| formula | space group | system | theory | result |
|---|---|---|---|---|
| Hf2S3Se | - | sheet, uniaxially strained in-plane by +0.75%, normal to a shortest lattice vector | DFT-PBE | unit-cell edge length a 3.669 Å; b lattice parameter 6.406 Å; mean NN distance 2.572 Å; thickness between the outermost atoms 3.050 Å; minimum first-shell coordination distance d_min of S 2.542 Å; maximum first-shell bond length around sulfur 2.561 Å |
| PdCr2RuP4 | P-3m1 | under biaxial strain of -1.2% in the (0001) plane | DFT-PBE | unit-cell edge length a 3.305 Å; c-axis length 11.51 Å; density ρ 6.637 g/cm^3; mean NN distance 2.357 Å; minimum first-shell coordination distance d_min of P 2.318 Å; maximum first-shell bond length around phosphorus 2.660 Å |